{"formula": "SrPtSi", "sg": "P2₁3, no. 198", "case": "(110) face", "xc": "r2SCAN+rVV10", "surface energy σ [J/m2]": 1.27}